Calculations on K2C4N4IBr (C2/m) with AM05 yield a formation energy from the elements of 0.1 eV atom⁻¹.

Calculations on Al2CuAsSe2 (No. 119) with PBEsol+D3(BJ) (remark: doubtful: it includes the strain energy of another functional's geometry) yield a formation energy from the elements of -0.5 eV atom⁻¹.

Calculations on N4S5 (P21) with r2SCAN+D3(BJ)-ATM yield a formation energy from the elements of 0.6 eV atom⁻¹.

Calculations on Sn4SiGe5 (R3m) with PET-OMAD-S (machine-learned potential) yield a formation energy from the elements of 0.1 eV atom⁻¹.